DFT results

| Formula | Space group | Case | Theory | Result |
|---|---|---|---|---|
| orthorhombic TaNbAsP | Imm2 | (010) surface plane, 6.8 Å thick | RPBE | theoretical energy band gap 0.0 eV |
| trigonal RhAsI | P3m1 | - | PBE+D3(BJ) | single-crystal elastic constant C13 37.23 GPa; single-crystal elastic constant C33 67.75 GPa; single-crystal elastic constant C44 12.67 GPa; Voigt-Reuss-Hill Poisson ratio ν_VRH 0.340 |
| cubic GeSb (germanium antimonide) | Fm-3m | (001) surface plane, 5.7 Å thick | GGA-PBEsol | ⟨dNN⟩ 2.710 Å; vertical distance between the film's topmost and bottommost nuclei 3.383 Å; minimum interatomic distance 2.710 Å |
| SnCuPF | P4/mmm | neutral P vacancy, 32-atom cell | GGA-PBE | density of states within about 0.4 eV of the Fermi energy 0.176 states/eV per atom |